Calculated properties

Task: estimate the rev-vdW-DF2 result for Me-amd* + NH₃* → HMe-amd* + NH₂* on the Ru(0001) surface (HMe-amd: N,N'-dimethylacetamidine, Me-amd: N,N'-dimethylacetamidinate) (remark: not checked against measurements).
Answer: energy of reaction with all species adsorbed separately 0.17 eV

Q: What does optB88-vdW//r²SCAN+rVV10 give for the reaction [CHO2]* + HfCp(NMe2)3 → NMe2* + [CHO2]Hf(C5H5)(NMe2)2 (HfCp(NMe2)3 = (cyclopentadienyl)tris(dimethylamido)hafnium) at a full inhibitor layer of HCOOH (bound by HCOOH + OH* → CHO2* + H2O; 4.1 per nm²), less one molecule per cell, on amorphous SiO2 with 4.1 OH per nm² (1.45 nm² cell) (remark: not checked against measurements; one patch of a glass that a learned potential made; the slab has a lower form)?
A: The adsorbed-product state energy with respect to the isolated reactants is -1.01 eV.

Task: estimate the RPBE//rev-vdW-DF2 result for HCOOH* dissociation to CHOH* + O* on Cl/Mo(110) with 5.3 Cl atoms/nm² (periodic surface cell of 1.12 square nanometres) (remark: not checked against measurements; the layer rearranges into a higher form than its reference, and a lower one may exist).
Answer: energy of reaction with all species adsorbed separately -0.98 eV

Task: estimate the optB88-vdW//rev-vdW-DF2 result for the elementary step Al(CH₃)₂Cl₂* → Al(CH₃)Cl₂* + CH₃* on NiAl(110) with mixed Al/Ni termination (remark: this method puts whole depositions too far uphill).
Answer: energy of reaction with all species adsorbed separately -0.13 eV

Task: estimate the optB88-vdW//rev-vdW-DF2 result for the reaction TaCl5* → TaCl4* + Cl* on Si-terminated TaSi2(10-12) (remark: this method puts whole depositions too far uphill).
Answer: energy of reaction with all species adsorbed separately -0.37 eV

Task: estimate the r²SCAN+rVV10//rev-vdW-DF2 result for Ti(CH₃C(CH₂)CH₃)Br₃* → TiBr₃* + CH₃C(CH₂)CH₃* on the Al-terminated Al₃Ti(110) surface (remark: this method puts whole depositions too far uphill; may include the slab's own magnetism; the program warned about an electronic state).
Answer: energy of reaction with all species adsorbed separately -0.04 eV

Task: estimate the r²SCAN on r²SCAN+rVV10 geometries result for the reaction Si-O + H2 → Si-H + H-O of one molecule with one Si-O bond in organosilicate glass (SiCOH) with one methyl group to three Si (modelled as Si30C10O55H30) (at one 1.61 Å bond picked as typical, with the attacked Si bonded to 4 O, and the leaving O to 2 Si at an angle of 142° to the bond) (remark: the same calculation in r2SCAN+rVV10 missed its lab check on reaction energies; the glass is a bond-switching model).
Answer: reaction energy ΔE referenced to the isolated molecule and the bare glass, negative if favorable 1.44 eV

Task: estimate the r²SCAN+rVV10 result for the reaction phenol → OPh* + H* (by O-H scission) on a-Al₂O₃ (7.2 OH/nm²) (1.11 nm² periodic slab model) (remark: not checked against measurements; one patch of a glass that a learned potential made; the slab has a lower form).
Answer: adsorbed-product state energy with respect to the isolated reactants -1.19 eV

Task: estimate the optB88-vdW//r²SCAN+rVV10 result for the reaction Ru(dmbd)(CO)3 → Ru(CO)3* + dmbd* (Ru(dmbd)(CO)3 = tricarbonyl(2,3-dimethylbutadiene)ruthenium) on bare Pt(111) (1.07 nm² cell) (remark: not checked against measurements; its electronic state is in doubt).
Answer: adsorbed-product state energy with respect to the isolated reactants -1.65 eV

Q: What does RPBE//rev-vdW-DF2 give for the reaction Ti(N(CH3)2)2(NH3)Cl* → Ti(N(CH3)2)2(NH2)Cl* + H* on N/Ti-terminated TiN(100) (remark: this method puts whole depositions too far uphill)?
A: The energy of reaction with all species adsorbed separately is -0.38 eV.

Task: estimate the optB88-vdW//rev-vdW-DF2 result for the reaction MoBr₄* + SiCl₃* → MoBr₃* + SiBrCl₃* on the Si-terminated Mo₃Si(110) surface (remark: this method puts whole depositions too far uphill; an adsorbed state has a lower form, perhaps behind a barrier).
Answer: energy of reaction with all species adsorbed separately 0.80 eV

Q: What does r²SCAN+rVV10 give for the reaction HfCl4 → HfCl3* + Cl* at a full inhibitor layer of butanethiol (bound by BuSH → C4H9S* + H*; 4.4 per nm²), less one molecule per cell, on bare NiSi(010), in the setting Pnma, whose b is the shortest axis (1.13 nm² cell) (remark: not checked against measurements; other bonds change too; the reference layer relaxed to a lower form; the slab has a lower form)?
A: The adsorbed-product state energy with respect to the isolated reactants is -0.84 eV.

Task: estimate the rev-vdW-DF2 result for the reaction Al(EtCp)(CH3)* → Al(CH3)* + (EtCp)* on Al-terminated RuAl(100) (remark: this method puts whole depositions too far uphill).
Answer: energy of reaction with all species adsorbed separately 0.37 eV

Q: What does ωB97M-V//r²SCAN+rVV10 with a CCSD(T) cluster correction give for the reaction GeH2* → Ge* + H2(g) (elimination from an adsorbed fragment; the group's H leaves with one of its own H atoms) bridging neighbouring atoms of two dimers in one row (Ge and Ge) on otherwise H-passivated Si(001)-2×1 surface with Ge as the topmost atomic layer (2.36 nm² simulation cell) (remark: not checked against measurements)?
A: The net reaction energy to the desorbed, separated products is 0.61 eV, the ΔE(ads. products), pre-desorption reaction energy is 0.58 eV and the energy of desorption of the gaseous product is 0.03 eV.

Task: estimate the optB88-vdW//rev-vdW-DF2 result for the surface reaction Al(CH₃)Cl₂* → Al(CH₃)Cl* + Cl* on the Al-terminated γ-TiAl(110) surface (remark: this method puts whole depositions too far uphill).
Answer: energy of reaction with all species adsorbed separately 0.21 eV

Q: What does r²SCAN+rVV10 give for the reaction Mo(NMe2)4 → Mo(NMe2)3* + NMe2* (Mo(NMe2)4 = tetrakis(dimethylamido)molybdenum) at a full inhibitor layer of bis(dimethylamino)dimethylsilane (bound by SiMe2(NMe2)2 → SiC4H12N* + C2H6N*; 1.3 per nm²) on clean (110) surface of tungsten (1.48 nm² periodic slab model) (remark: not checked against measurements; a product has no bond to the surface, and might desorb; the inhibitors move aside, over an unknown barrier)?
A: The adsorbed-product state energy with respect to the isolated reactants is 0.65 eV.

Task: estimate the rev-vdW-DF2 result for AlH₂(CH₂CHCH₂)* → AlH(CH₂CHCH₂)* + H* on Al/Ir-terminated IrAl(110) (remark: this method puts whole depositions too far uphill; a bond is so stretched that an adsorbate may be little more than its pieces).
Answer: energy of reaction with all species adsorbed separately -0.22 eV

Task: estimate the HSE06-D3(BJ)//r²SCAN+rVV10 result for the reaction [C2H5O]* + Hf(NMe2)4 → NMe2* + [C2H5O]Hf(NMe2)3 (Hf(NMe2)4 = tetrakis(dimethylamido)hafnium) at a full inhibitor layer of ethanol (bound by EtOH + OH* → C2H5O* + H2O; 5.6 per nm²), less one molecule per cell, on Cu2O(100) with 5.6 bridging OH per nm² (a model of copper's native oxide) (1.43 nm² cell) (remark: not checked against measurements; in the adsorbed product the ligand only bridges to the surface; other bonds change too).
Answer: adsorbed-product state energy with respect to the isolated reactants 1.36 eV

Q: What does rev-vdW-DF2 give for the reaction Ni(cyclo[CCHCHCHCH])(NO)* → Ni(NO)* + cyclo[CCHCHCHCH]* on Ni-terminated δ-Ni2Si(100) (axes b < a < c) (remark: this method puts whole depositions too far uphill)?
A: The energy of reaction with all species adsorbed separately is 0.06 eV.

Q: What does optB88-vdW//rev-vdW-DF2 give for the elementary step CH₂OH* → CHOH* + H* on the Si-terminated (011) surface of PtSi (axes b < a < c) (remark: not checked against measurements)?
A: The energy of reaction with all species adsorbed separately is 0.40 eV.

Task: estimate the r²SCAN+rVV10//rev-vdW-DF2 result for the surface reaction RhCl(PF₃)₂(ads) + Si(ads) → Rh(PF₃)₂(ads) + SiCl(ads) on Rh(211) (remark: this method puts whole depositions too far uphill; a bond is so stretched that an adsorbate may be little more than its pieces; the slab's lower magnetic state isn't used).
Answer: energy of reaction with all species adsorbed separately -0.16 eV

Task: estimate the RPBE//rev-vdW-DF2 result for the reaction SiH4* + Cl* → SiH3* + HCl* on Si-terminated C54-TiSi2(111) precovered with 10.3 Cl per nm² (periodic surface cell of 1.36 square nanometres) (remark: not checked against measurements; the surface itself rearranges; the layer rearranges into a lower form than its reference; an adsorbed state may be short-lived; the layer has a lower arrangement that the search missed; may include a further rebuilding of the surface).
Answer: energy of reaction with all species adsorbed separately 0.98 eV

Q: What does rev-vdW-DF2 give for the reaction Si2H6* → SiH3SiH2* + H* on Sc/Si-terminated ScSi(010) (axes c < a < b) (remark: not checked against measurements)?
A: The energy of reaction with all species adsorbed separately is -0.35 eV.

Task: estimate the rev-vdW-DF2 result for the decomposition of surface-bound Nb(CH₃)₃ to surface-bound Nb(CH₃)₂ and CH₃ on silicon-terminated NbSi₂(101̄2) (remark: this method puts whole depositions too far uphill; the surface itself rearranges; a bond is so stretched that an adsorbate may be little more than its pieces).
Answer: energy of reaction with all species adsorbed separately -0.83 eV

Task: estimate the optB88-vdW//rev-vdW-DF2 result for the surface reaction H₂O_ads + I_ads → HI_ads + OH_ads on Al-terminated θ-CuAl₂(001) (remark: not checked against measurements).
Answer: energy of reaction with all species adsorbed separately 0.42 eV

Task: estimate the r²SCAN+rVV10//rev-vdW-DF2 result for the reaction Hf(NH2)Cl2* → Hf(NH2)Cl* + Cl* on Hf/N-terminated HfN(100) (remark: this method puts whole depositions too far uphill; the program warned about an electronic state).
Answer: energy of reaction with all species adsorbed separately -0.05 eV

Q: What does r²SCAN+rVV10 give for the reaction [C5H7O2]* + Zr(NMe2)4 → NMe2* + [C5H7O2]Zr(NMe2)3* (Zr(NMe2)4 = tetrakis(dimethylamido)zirconium) at a full inhibitor layer of acetylacetone (enol) (bound by Hacac → C5H7O2* + ½ H2; 2.7 per nm²), less one molecule per cell, on clean (111) surface of copper (1.48 nm² periodic slab model) (remark: not checked against measurements; a product has no bond to the surface, and might desorb)?
A: The adsorbed-product state energy with respect to the isolated reactants is -1.93 eV.

Q: What does HSE06-D3(BJ)//r²SCAN+rVV10 with a CCSD(T) cluster correction give for the reaction Si2H6(g) → Si2H5* + H* (dissociative adsorption) at the two atoms of the upper terrace's last dimer (bare Si and bare Si) on otherwise H-covered Si(001)-(2×1) with SB steps (rebonded) (4.73 nm² simulation cell) (remark: not checked against measurements; a bare dimer is flat rather than buckled in some state)?
A: The overall reaction energy, from the separated reactants to the product is -2.37 eV.

Task: estimate the ωB97M-V//r²SCAN+rVV10 result for the reaction O-H* + (O)2Hf(NEtMe)2* → (O)3Hf(NEtMe)* + HNEtMe (later ligand exchange; following O-H* + Hf(NEtMe)4 → O-Hf(NEtMe)3* + HNEtMe and then O-H* + O-Hf(NEtMe)3* → (O)2Hf(NEtMe)2* + HNEtMe; the grafted Hf is bonded to three O of the surface) on hydroxylated monoclinic HfO₂(1̄11) with 2.3×10¹⁴ cm⁻² terminal and 2.3×10¹⁴ cm⁻² bridging OH groups (1.31 nm² simulation cell) (remark: not checked against measurements).
Answer: net reaction energy to the desorbed, separated products 2.65 eV, best-site reaction energy, products separated 1.85 eV, ΔE(ads. products), pre-desorption reaction energy 0.76 eV and energy of desorption of the gaseous product 1.89 eV

Task: estimate the r²SCAN+rVV10//rev-vdW-DF2 result for the reaction Co(CH2CHCH2)* → Co* + CH2CHCH2* on Co/Si-terminated CoSi(100) precovered with 8.5 SiCl per nm² (periodic surface cell of 1.17 square nanometres) (remark: this method puts whole depositions too far uphill; the layer rearranges into a higher form than its reference, and a lower one may exist; the energy of spin polarization is rev-vdW-DF2's; the program warned about an electronic state; an adsorbed state may be short-lived; the search may have missed a lower arrangement of the layer; the slab's lower magnetic state isn't used).
Answer: energy of reaction with all species adsorbed separately 0.07 eV

Q: What does r²SCAN+rVV10 give for the reaction Si-H + H2O → Si-OH + H2 of one molecule with one Si-H bond in amorphous Si₄₄N₆₂H₂₆ (a model of SiN:H at 20 at.% H concentration) (for a single site chosen for its low-energy product, bond length 1.48 Å, the Si under attack bound to 1 H and 3 N and the departing H to 1 Si) (remark: this method missed its lab check on reaction energies; the glass is a bond-switching model)?
A: The ΔEr (free gas + empty glass → reacted glass + free gaseous byproduct, < 0 if favorable) is -1.46 eV.

Task: estimate the RPBE//rev-vdW-DF2 result for the elementary step CHNH* → CH* + NH* on RhAl(110) with mixed Al/Rh termination (remark: not checked against measurements).
Answer: energy of reaction with all species adsorbed separately 0.38 eV